Simulation summary

When the gas-phase dissociative electron attachment e⁻ + Rh(OAc) → Rh⁻ + OAc is calculated with CCSD(T)//ωB97X-D3(BJ) (remark: not checked against measurements; an atom's spin-orbit lowering may be too small), the reaction threshold energy from thermochemistry at 0 K is 2.52 eV.
We ran ωB97M-V//ωB97X-D3(BJ) on the gas-phase dissociative ionization e⁻ + ZnMe(nPr) → Zn(nPr)⁺ + CH3 + 2 e⁻ (remark: not checked against measurements) and found that its reaction threshold energy from thermochemistry at 0 K is 9.96 eV.
When the gas-phase electron-impact dissociative ionization Y(SiH3)3 + e⁻ → SiH3⁺ + Y(SiH3)2 + 2e⁻ is calculated with PBE0-D3(BJ)//ωB97X-D3(BJ) (remark: not checked against measurements), the reaction threshold energy from thermochemistry at 0 K is 10.60 eV.
We ran r2SCAN-D4//ωB97X-D3(BJ) on the AlH(CF3)⁻ + H dissociation channel of electron attachment to an isolated AlH2(CF3) molecule (remark: not checked against measurements) and found that its reaction threshold energy from thermochemistry at 0 K is 1.72 eV.
We ran B2GP-PLYP-D3(BJ)//ωB97X-D3(BJ) on the C2F5⁻ + H dissociation channel of electron attachment to an isolated C2HF5 molecule (parent molecule: pentafluoroethane) (remark: not checked against measurements) and found that its reaction threshold energy from thermochemistry at 0 K is 2.49 eV.
When the capture of a free electron by vapor-phase TiF(OH)3 with dissociation to TiF(OH)2⁻ + OH is calculated with r2SCAN-D4//ωB97X-D3(BJ) (remark: not checked against measurements), the reaction threshold energy from thermochemistry at 0 K is 4.36 eV.
We ran CCSD(T)//ωB97X-D3(BJ) on PdH(g) + e⁻ → Pd(g) + H⁻(g) (remark: not checked against measurements) and found that its reaction threshold energy from thermochemistry at 0 K is 1.62 eV.
We ran ωB97M-V//ωB97X-D3(BJ) on the gas-phase dissociative electron attachment e⁻ + HfCpH2 → HfCpH + H⁻ (remark: not checked against measurements; a ground state's spin is unsure; spin-contaminated; a structure keeps a stray imaginary mode) and found that its reaction threshold energy from thermochemistry at 0 K is 2.34 eV.
We ran r2SCAN-D4//ωB97X-D3(BJ) on the gas-phase dissociative ionization e⁻ + HfCpF → HfF⁺ + Cp + 2 e⁻ (remark: not checked against measurements) and found that its reaction threshold energy from thermochemistry at 0 K is 11.40 eV.
When the gas-phase dissociative electron attachment e⁻ + SH(NMe2) → S(NMe2)⁻ + H is calculated with CCSD(T)//ωB97X-D3(BJ) (remark: not checked against measurements), the reaction threshold energy from thermochemistry at 0 K is 1.71 eV.
We ran r2SCAN-D4//ωB97X-D3(BJ) on the formation of the CFBrCF⁺/F⁻ ion pair (cation rearranged) in electron collisions with free C2F3Br molecules (parent molecule: bromotrifluoroethylene) (remark: not checked against measurements; a ground state's spin is unsure) and found that its reaction threshold energy from thermochemistry at 0 K is 11.53 eV.
We ran CCSD(T)//ωB97X-D3(BJ) on the gas-phase dissociative electron attachment e⁻ + Ti(SH)2 → Ti(SH)⁻ + SH (remark: not checked against measurements) and found that its reaction threshold energy from thermochemistry at 0 K is 2.65 eV.
We ran B2GP-PLYP-D3(BJ)//ωB97X-D3(BJ) on the gas-phase ion-pair formation e⁻ + GeH3(tBu) → GeH2(tBu)⁺ + H⁻ + e⁻ (remark: not checked against measurements) and found that its reaction threshold energy from thermochemistry at 0 K is 9.98 eV.
We ran r2SCAN-D4//ωB97X-D3(BJ) on the gas-phase dissociative electron attachment e⁻ + Ti(NHMe)4 → Ti(NHMe)3⁻ + NHMe (remark: not checked against measurements; a ground state's spin is unsure) and found that its reaction threshold energy from thermochemistry at 0 K is 3.60 eV.
When the electron-induced heterolytic dissociation ZrF4(AsH3) → ZrF4⁻ + AsH3⁺ in the gas phase is calculated with ωB97M-V//ωB97X-D3(BJ) (remark: not checked against measurements), the reaction threshold energy from thermochemistry at 0 K is 9.44 eV.
When Cl⁻ formation from gaseous CF2ClCF2Cl by electron-induced ion-pair dissociation, leaving CF2ClCF2⁺ (parent molecule: 1,2-dichlorotetrafluoroethane) is calculated with PBE0-D3(BJ)//ωB97X-D3(BJ) (remark: not checked against measurements), the reaction threshold energy from thermochemistry at 0 K is 8.89 eV.
We ran CCSD(T)//ωB97X-D3(BJ) on the gas-phase dissociative ionization e⁻ + CFClBrI → CFClI + Br⁺ + 2 e⁻ and found that its reaction threshold energy from thermochemistry at 0 K is 14.14 eV.
When the gas-phase dissociative electron attachment e⁻ + Pt(CO)2(CNMe) → Pt(CO)(CNMe)⁻ + CO (CNMe: methyl isocyanide) is calculated with B2GP-PLYP-D3(BJ)//ωB97X-D3(BJ) (remark: not checked against measurements), the reaction threshold energy from thermochemistry at 0 K is 0.33 eV.
When the gas-phase dissociative ionization e⁻ + TaCl2(NMe2) → TaCl(NMe2) + Cl⁺ + 2 e⁻ is calculated with CCSD(T)//ωB97X-D3(BJ) (remark: not checked against measurements; a ground state's spin is unsure), the reaction threshold energy from thermochemistry at 0 K is 17.71 eV.
When the HCS⁻ + H dissociation channel of electron attachment to an isolated H2CS molecule is calculated with ωB97M-V//ωB97X-D3(BJ) (remark: not checked against measurements), the reaction threshold energy from thermochemistry at 0 K is 3.01 eV.
When the gas-phase dissociative electron attachment e⁻ + hfac → CF3C(O)CHCO⁻ + CF3 (parent molecule: the neutral radical of the hexafluoroacetylacetonato ligand) is calculated with r2SCAN-D4//ωB97X-D3(BJ) (remark: not checked against measurements), the reaction threshold energy from thermochemistry at 0 K is -0.50 eV.
When the gas-phase dissociative electron attachment e⁻ + RuClBr → RuCl + Br⁻ is calculated with ωB97M-V//ωB97X-D3(BJ) (remark: not checked against measurements), the reaction threshold energy from thermochemistry at 0 K is -0.06 eV.
We ran CCSD(T)//ωB97X-D3(BJ) on the gas-phase dissociative ionization e⁻ + RuMeF3 → RuF3⁺ + CH3 + 2 e⁻ (remark: not checked against measurements; a ground state's spin is unsure) and found that its reaction threshold energy from thermochemistry at 0 K is 12.79 eV.
We ran PBE0-D3(BJ)//ωB97X-D3(BJ) on the gas-phase dissociative ionization e⁻ + SeCl(OEt) → SeCl + OEt⁺ (rearranged) + 2 e⁻ (remark: not checked against measurements) and found that its reaction threshold energy from thermochemistry at 0 K is 8.60 eV.
When the process Hf(O)H2(g) + e⁻ → Hf(O)H(g) + H⁺(g) + 2e⁻ is calculated with CCSD(T)//ωB97X-D3(BJ) (remark: not checked against measurements), the reaction threshold energy from thermochemistry at 0 K is 16.62 eV.
We ran CCSD(T)//ωB97X-D3(BJ) on the gas-phase dissociative ionization e⁻ + In(O)H → InH + O⁺ + 2 e⁻ (remark: not checked against measurements) and found that its reaction threshold energy from thermochemistry at 0 K is 16.92 eV.
When the gas-phase ion-pair formation e⁻ + SnMeF3 → SnF3⁻ + CH3⁺ + e⁻ is calculated with CCSD(T)//ωB97X-D3(BJ) (remark: not checked against measurements), the reaction threshold energy from thermochemistry at 0 K is 8.76 eV.
When the Ti(OH)3⁻ + F dissociation channel of electron attachment to an isolated TiF(OH)3 molecule is calculated with r2SCAN-D4//ωB97X-D3(BJ) (remark: not checked against measurements), the reaction threshold energy from thermochemistry at 0 K is 5.94 eV.
When the gas-phase ion-pair formation e⁻ + BiMe3 → BiMe2⁺ + CH3⁻ + e⁻ is calculated with B2GP-PLYP-D3(BJ)//ωB97X-D3(BJ) (remark: not checked against measurements), the reaction threshold energy from thermochemistry at 0 K is 9.30 eV.
We ran ωB97M-V//ωB97X-D3(BJ) on the dissociative (e,2e) reaction of gas-phase Rh(O2CH)2 leading to neutral Rh(O2CH) and structurally rearranged O2CH⁺ (remark: not checked against measurements) and found that its reaction threshold energy from thermochemistry at 0 K is 11.39 eV.
We ran B2GP-PLYP-D3(BJ)//ωB97X-D3(BJ) on Cl⁻ loss from gaseous GaCl3(py) upon electron attachment to leave GaCl2(py) (py: pyridine) (remark: not checked against measurements) and found that its reaction threshold energy from thermochemistry at 0 K is 1.00 eV.
We ran PBE0-D3(BJ)//ωB97X-D3(BJ) on the gas-phase ion-pair formation e⁻ + BH2(NEtMe) → BH2⁻ + NEtMe⁺ (rearranged) + e⁻ (remark: not checked against measurements; a ground state's spin is unsure) and found that its reaction threshold energy from thermochemistry at 0 K is 10.34 eV.